- In$_{2}$AlAs$_{3}$ (010) (Imm2, No. 44), 18.9 Å film: GGA-PBEsol average nearest-neighbor distance 2.518 Å, slab thickness between the outermost nuclei 17.14 Å, min. internuclear distance 2.453 Å
- GeSiP2 (Cm), sheet, 1 layer: PBE+D3(BJ) average nearest-neighbor distance 2.303 Å, distance between the outermost atomic planes 4.860 Å, lattice parameter a 3.566 Å, cell parameter along the b axis 20.76 Å
- Mg$_{2}$SnSiN$_{4}$ (100) (I-4, No. 82), 4.7 Å film: GGA-PBEsol average nearest-neighbor distance 1.898 Å, slab thickness between the outermost nuclei 2.517 Å, min. internuclear distance 1.748 Å
- InGaS$_{3}$ (11-20) (R3c, No. 161), 12.7 Å film: r²SCAN average nearest-neighbor distance 2.292 Å, slab thickness between the outermost nuclei 13.21 Å, min. internuclear distance 2.208 Å
- CaGa$_{2}$ (10-10) (P6$_{3}$/mmc, No. 194), 3.9 Å film: GGA-PBE average nearest-neighbor distance 2.708 Å, slab thickness between the outermost nuclei 2.159 Å, min. internuclear distance 2.455 Å
- gallium(II) sulfide (P-6m2, No. 187), 2D slab, 4 layers: PBE+D3(BJ) average nearest-neighbor distance 2.341 Å, distance between the outermost atomic planes 27.65 Å, average spacing between neighboring layers 7.671 Å
- MnI2 (P-3m1), sheet, 2 layers: rev-vdW-DF2 (remark: not the ground state) average nearest-neighbor distance 2.890 Å, distance between the outermost atomic planes 10.12 Å, average spacing between neighboring layers 6.797 Å
- B2NP (P3m1), (11-20) surface, 8.7 Å film: GGA-PBE average nearest-neighbor distance 1.633 Å, slab thickness between the outermost nuclei 8.063 Å, min. internuclear distance 1.450 Å